| compound | case | functional | remark | quadrupole coupling C_Q of ⁷¹Ga [MHz] |
|---|---|---|---|---|
| amorphous InGaZnO4 (cooled at 270 K/ps) | Ga atom (bonded to 5 O; 3.49 Å from the defect) at interstitial H (charge -1; as H on metal; nearest metals Ga at 1.6 Å, Zn at 3.0 Å, In at 3.0 Å, Zn at 3.1 Å and Ga at 3.2 Å) | HSE06 on r2SCAN geometries | such values missed their lab check; a learned potential made the glass; usually not the lowest form at this charge; includes a lasting rearrangement of the glass | -10.6 |